Computed values

compound, space group, theory, result
GaInBeSe₄, "I4̄, No. 82", "at 0 K, r2SCAN", largest linear electro-optic coefficient at constant strain 3.34 pm/V; clamped n³r/ε in the optimal direction (ε parallel to the applied field) 5.79 pm/V; maximum clamped electro-optic figure of merit n³r 57.2 pm/V
ZnN2H4Te, P21, "at 0 K, r2SCAN+rVV10", largest linear electro-optic coefficient at constant strain 1.63 pm/V; maximum clamped electro-optic figure of merit n³r 19.1 pm/V; clamped n³r/ε in the optimal direction (ε parallel to the applied field) 2.87 pm/V
VO₂F, "Pc, No. 7", "at 0 K, PBEsol", largest linear electro-optic coefficient at constant strain 74.59 pm/V; maximum clamped electro-optic figure of merit n³r 1042.0 pm/V; maximum ratio of clamped n³r to the dielectric constant in the field direction 46.57 pm/V
AgGaSiSe4, I-4, "at 0 K, r2SCAN", largest linear electro-optic coefficient at constant strain 5.17 pm/V; maximum clamped electro-optic figure of merit n³r 86.5 pm/V; clamped n³r/ε in the optimal direction (ε parallel to the applied field) 9.36 pm/V
BiPbO₂I, "I4mm, No. 107", "at 0 K, r2SCAN+rVV10", largest linear electro-optic coefficient at constant strain 6.84 pm/V; maximum clamped electro-optic figure of merit n³r 112.3 pm/V; clamped n³r/ε in the optimal direction (ε parallel to the applied field) 3.50 pm/V
WTeO₅, "P2₁, No. 4", "at 0 K, r2SCAN+rVV10", largest linear electro-optic coefficient at constant strain 14.73 pm/V; maximum clamped electro-optic figure of merit n³r 158.1 pm/V; clamped n³r/ε in the optimal direction (ε parallel to the applied field) 9.37 pm/V
AlLiCl₄, "Pc, No. 7", "at 0 K, r2SCAN+rVV10", largest linear electro-optic coefficient at constant strain 0.43 pm/V; n³r^S in the optimum orientation 1.7 pm/V; maximum ratio of clamped n³r to the dielectric constant in the field direction 0.41 pm/V
Li₂GeWO₆, "R3, No. 146", "at 0 K, r2SCAN", largest linear electro-optic coefficient at constant strain 6.99 pm/V; n³r^S in the optimum orientation 76.8 pm/V; maximum ratio of clamped n³r to the dielectric constant in the field direction 1.92 pm/V